Computed values

[r2SCAN] AgTlTe2 (C2/m): a-axis lattice constant = 7.475 Å, unit cell dimension b = 4.310 Å, c = 7.477 Å, density ρ = 8.300 g/cc, avg. NN distance r_NN = 2.989 Å, average distance between Te and its 6 nearest neighbours = 3.056 Å
[r2SCAN] CaZrN2 (R-3m), +1% biaxial strain in the (0001) plane: a-axis lattice constant = 3.347 Å, c = 16.75 Å, density ρ = 4.884 g/cc, avg. NN distance r_NN = 2.330 Å, shortest Ca–X distance (X in the first shell) = 2.508 Å, d_max from Ca to its first coordination shell = 2.508 Å
[r2SCAN] hexagonal ordered Sn₀.₂₅Si₀.₇₅ (P6̄m2, #187), +0.5% uniaxial strain parallel to [0001]: a-axis lattice constant = 4.021 Å, c = 13.44 Å, density ρ = 3.583 g/cc, avg. NN distance r_NN = 2.424 Å, shortest Sn–X distance (X in the first shell) = 2.531 Å, d_max from Sn to its first coordination shell = 2.615 Å
[r2SCAN] monoclinic Al2 B1 N3 (Cc, #9), +2% equibiaxial strain in (100): a-axis lattice constant = 5.009 Å, unit cell dimension b = 8.985 Å, c = 5.106 Å, density ρ = 3.257 g/cc, avg. NN distance r_NN = 1.697 Å, shortest N–X distance (X in the first shell) = 1.586 Å